Simulation summary

r2SCAN run on amorphous InGaZnO4 of low density (5.24 g/cm³), Ga atom (bonded to 4 O; 3.86 Å from the defect) at an O vacancy (charge 0; the missing O was bonded to 2 Ga and 1 Zn; nearest metals Ga at 1.5 Å, Ga at 1.6 Å, Zn at 1.9 Å, Zn at 3.1 Å and Ga at 3.7 Å) (remark: such values missed their lab check; a learned potential made the glass) finished: quadrupole coupling C_Q of ⁷¹Ga = 21.9 MHz, field-gradient asymmetry η = 0.42